Within DFT-r2SCAN, the (101) surface of ScNiCuSi2 [I-4m2] (ending in Sc over Ni and, on the other side, ending in Cu over Si) is found to have a mean surface energy of 1.85 J/m² and a mean tensile surface stress averaged over directions of 0.3 N/m.
Within r2SCAN with HSE06 band edges, P on O's site in cubic Y2O3 [Ia-3] (remark: further charges may be stable) is found to have a transition level above valence band (+3/+1) of 2.34 eV, a transition level below conduction band (+3/+1) of 3.31 eV, a transition level above valence band (+1/-1) of 3.41 eV and a transition level below conduction band (+1/-1) of 2.24 eV.
Within DFT-r2SCAN, the (101) Sc2RuAu surface [P4/mmm] (outermost layer half a plane of Ru, subsurface Sc) is found to have an outer atoms move out from slab middle (Ru) of -0.40 Å.
the (10-11) Fe3Rh4Zn surface [R-3m] (outermost layer half a plane of Zn, subsurface Rh) was studied in DFT-r2SCAN, where its outer atoms move out from slab middle (Zn) equals -0.12 Å.
Within DFT-r2SCAN, the (010) Ca2Rh5B4 surface [Fmmm] (outermost layer half a plane of Ca2Rh, subsurface 2 B) is found to have an outer atoms move out from slab middle (Ca) of -0.15 Å and an outer atoms move out from slab middle (Rh) of -0.07 Å.
Within r2SCAN with HSE06 band edges, a La-for-Ba substitution in Na2Ba2UO2S4 [P-1] (remark: further charges may be stable) is found to have a transition level above valence band (+1/0) of 1.77 eV and a transition level below conduction band (+1/0) of 0.79 eV.
Antisite Sc on the Sr sublattice in Sr3ScP3 [P21/c] (at (0.31, 0.74, 0.79) on a 4e lattice site) was studied in r2SCAN+rVV10 with HSE06 band edges (remark: further charges may be stable), where its zero phonon line (hole capture at charge 0) equals 1.84 eV, its relaxation energy (hole capture at charge 0) equals 0.23 eV, its mean phonon energy (hole capture at charge 0) equals 33 meV, its lower bound on the Huang Rhys factor (hole capture at charge 0) equals 7.0, its classical barrier to nonradiative capture (hole capture at charge 0) equals 2.81 eV and its emission peak if radiative (hole capture at charge 0) equals 1.61 eV.
The (010) surface of Al2Mo3O12 [Pbcn] (ending in 4 O over Mo and 2 Mo) was studied in DFT-r2SCAN, where its surface energy equals 0.63 J/m2.